Computed values

C4H5ON2I (#2) by r2SCAN+rVV10 -> elastic stiffness constant C24 -1.6 GPa, elastic stiffness constant C25 2.2 GPa, elastic stiffness constant C26 -8.6 GPa, elastic stiffness constant C34 -1.0 GPa, elastic stiffness constant C35 -1.0 GPa, elastic stiffness constant C36 0.2 GPa